Simulation summary

At the r2SCAN+rVV10 level, bis(N,N'-diisopropylacetamidinato)manganese adsorbed on α-cristobalite SiO2(101) with 4.9 single silanols per nm² (adsorbed without dissociation, 0.61/nm²) (remark: at best metastable, as a reacted form is lower in r2SCAN+rVV10) shows an adsorption-induced deformation energy of the surface of 0.29 eV, an E(adsorbate in adsorbed geometry) − E(relaxed free adsorbate) of 0.15 eV, an interaction energy (E_int) of the distorted fragments, adsorbate and surface of -1.59 eV and an E_c^nl contribution to E_ads of -0.66 eV. At the r2SCAN+rVV10 level, hydroxylated monoclinic HfO2(-111) (2.3 terminal OH and 2.3 bridging OH per nm²) with adsorbed Mo(CO)6 (adsorbed without dissociation, 0.76/nm²) (remark: a bond of the surface opens) shows an adsorption-induced deformation energy of the surface of 2.12 eV, an E(adsorbate in adsorbed geometry) − E(relaxed free adsorbate) of 1.98 eV, an interaction energy (E_int) of the distorted fragments, adsorbate and surface of -5.30 eV and an E_c^nl contribution to E_ads of -0.69 eV. According to r2SCAN+rVV10, SiH2(NHtBu)2 adsorbed on Si(111), with one CH3 on each top Si atom (coverage 0.65 per nm², intact) has an adsorption-induced deformation energy of the surface of 0.01 eV, an E(adsorbate in adsorbed geometry) − E(relaxed free adsorbate) of 0.01 eV, an interaction energy (E_int) of the distorted fragments, adsorbate and surface of -0.51 eV and an E_c^nl contribution to E_ads of -0.39 eV. At the r2SCAN+rVV10 level, SiH2Me2 adsorbed on hydroxylated α-Al2O3(0001), with 15.3 bridging OH per nm² (coverage 0.73 per nm², intact) shows an adsorption-induced deformation energy of the surface of 0.01 eV, an E(adsorbate in adsorbed geometry) − E(relaxed free adsorbate) of 0.01 eV, an interaction energy (E_int) of the distorted fragments, adsorbate and surface of -0.43 eV and an E_c^nl contribution to E_ads of -0.24 eV.